Calculated properties

* reaction TaH2(NH3)Cp2* → TaH2(NH2)Cp2* + H* on N-terminated ε-TaN(10-11): RPBE//rev-vdW-DF2 (remark: this method puts whole depositions too far uphill; an adsorbate's ring lies on the surface, and has nearly left its metal) reaction energy with each species adsorbed separately -1.21 eV
* Ru(acac)3* → Ru(acac)2* + acac* on CO-modified Ru(0001) (CO coverage 5.7 nm⁻²), 1.59 nm² cell, acac: acetylacetonate: rev-vdW-DF2 (remark: this method missed its lab check on clean surfaces' barriers; the path may rise further; any barrier to entering the layer is left out; only an estimate, as no saddle converged) E_a,app (from the gas-phase reactant) -2.30 eV
* a-Ga-Zn-O (cation ratio Ga:Zn = 2:1), O atom (bonded to 1 Ga and 2 Zn at 1.80 to 1.96 Å), defect-free, quenched sample 5: HSE06 on r²SCAN geometries (remark: such values missed their lab check; a learned potential made the glass) ¹⁷O quadrupolar coupling constant C_Q 5.07 MHz
* a-Ga-Zn-O (cation ratio Ga:Zn = 1:1), H atom (neighbours Zn at 1.55 Å (which has 3 O), Zn at 2.20 Å (4 O); nearest O at 2.52 and 2.54 Å) at interstitial H (charge -1; as H on metal; nearest metals Zn at 1.6 Å, Zn at 2.2 Å, Zn at 2.4 Å, Zn at 2.8 Å and Ga at 2.8 Å): HSE06 on r²SCAN geometries (remark: such values missed their lab check, which had only other elements; a learned potential made the glass; usually not the lowest form at this charge; includes a lasting rearrangement of the glass) ²H C_Q 0.074 MHz, EFG tensor asymmetry 0.04
* amorphous HfO2 bearing 6.7 fluorine atoms per square nanometer, surface F atom (bonded to 2 Hf; 1.6 Å below the adsorbate-free surface's top heavy atom) beside reacted F2 (split into 2 × F (on Hf)), coverage 0.84 per nm²: PBEsol ΔSCF on r²SCAN+rVV10 geometries (remark: its lab check passed, but had no case like this; one small patch, and a learned potential made the glass; the surface is metastable, as it has a lower form; other products may be lower) binding energy E_b of the fluorine 1s level with respect to the vacuum level of the surface without adsorbates (calibrated to one measured line) 690.67 eV
* one Xe atom on free-standing graphene with a 16-atom hole (four rings, fused as in pyrene) whose 10 rim atoms are replaced by O: RPBE-D3(0) on r²SCAN+rVV10 geometries (remark: r2SCAN+rVV10 missed its lab check on the few such cases measured) E_ads (physisorption, negative = bound) -0.150 eV
* a-In-Ga-O (cation ratio In:Ga = 3:1), O atom (bonded to 3 In; 3.67 Å from the defect) at an O vacancy holding one H (charge -1; as H on metal; the missing O was bonded to 3 In and 1 Ga; nearest metals Ga at 1.7 Å, In at 1.9 Å, In at 2.4 Å, In at 2.5 Å and In at 3.6 Å): HSE06 on r²SCAN geometries (remark: such values missed their lab check; a learned potential made the glass; it may ionize in a larger cell; metals trap two of the electrons, and in HSE06 such forms are almost never as stable as charge +1) ¹⁷O quadrupolar coupling constant C_Q 4.27 MHz
* alpha-quartz germania (P3121), B on the Ge site, net spin 2 μB at charge +1 and 1 μB at charge 0, in a metastable form at charge +1: HSE06 (remark: the same atoms are lower as another defect; such energies were too low in their lab check) vertical emission energy for radiative electron capture at charge state +1 3.85 eV, vertical valence-band-to-defect transition energy, initial charge +1 1.73 eV